According to r2SCAN+rVV10, a surface S atom (bonded to Zn, and to Si of the adsorbate; accepting 2 H bonds from S; 0.1 Å below the adsorbate-free surface's top heavy atom) beside the adsorbed product of the step S-H* + SiH3(NiPr2) → S-SiH3* + HNiPr2 on zinc-blende ZnS(110), with one H2S for each top Zn, a third of them split into SH and H (coverage 0.82 per nm²) (remark: the surface is metastable, as it has a lower form; the product may have lower forms) has a bonded S–Zn distance of 2.30 Å, a S(surface)-Si(adsorbate) bond distance of 2.12 Å and a smallest hydrogen–acceptor separation in hydrogen bonds donated to this atom by sulfur of 2.23 Å.
At the r2SCAN+rVV10 on r2SCAN geometries level, the recoil ejection of AlF from the surface of fluorinated α-phase Al2O3(0001), 5.1 terminal and 5.1 bridging fluorine atoms per square nanometre (whole AlF group kicked away from the surface along its normal, ligands shared with neighbours included, 5 Al-O and 2 F-Al surface bonds, Al 3.24 Å below the topmost atom, 1.37 nm² slab cell at 0 K) (remark: not checked against measurements) shows a rigid separation energy of neutral AlF from the surface (no atoms relaxed) of 14.73 eV.
According to r2SCAN meta-GGA, cadmium substituting for zirconium in monoclinic zirconium dioxide (N↑ − N↓ equivalent to 2 μB at q = +2 and 1 μB at q = +1) (remark: the same atoms are lower as another defect; one charge would lose its carrier to a band; depends on the cell's size; the host also self-traps holes; such barriers missed their lab check, and real ones can be far lower) has a classical activation energy for hole capture at charge +1, from the CC diagram of 0.17 eV.
At the HSE06 on r2SCAN geometries level, an In atom (bonded to 5 O at 2.05 to 2.42 Å) in a-InGaZnO (In:Ga:Zn = 2:3:1) (defect-free, melt-quenched sample 4) (remark: such values missed their lab check, which had only other elements; a learned potential made the glass) shows a ¹¹⁵In NQCC (C_Q) of 333 MHz.